crystal	system	functional	remark	⁶⁹Ga quadrupole coupling constant [MHz]	Voronoi atomic spin population ρ [electrons]
beta-gallium oxide	W_Ga, charge +1, spin 1, on the Ga site with 6 O at a mean 2.00 Å, about C1 symmetry, nucleus: Ga with 6 O at 1.91 to 2.14 Å, 3.16 Å from the atom with the most spin	PBEsol on HSE06 geometries	-	11.9	0.016
wurtzite gallium nitride	Ru_i, charge +1, spin 1/2, about Cs symmetry, nucleus: Ga with 4 N at 1.83 to 2.08 Å and 1 Ru at 2.28 Å, 2.28 Å from the atom with the most spin	PBEsol on HSE06 geometries	this charge is never the stable one	-69.4	-0.002